Simulation summary

Formula & System & Method & Remark & Activation barrier relative to the adsorbed reactant [eV] & TS energy vs. gas-phase reactant [eV] \\
\hline
the reaction Rh(CH2CHCHCH2)(Cp)* → Rh(CH2CHCHCH2)* + (Cp)* on Rh(211) precovered with 1.7 (Cp) per nm² & 1.78 nm² cell & rev-vdW-DF2 & this method missed its lab check on clean surfaces' barriers; the layer rearranges into a higher form than its reference, and a lower one may exist; the search may have missed a lower arrangement of the layer & 0.20 & -2.54 \\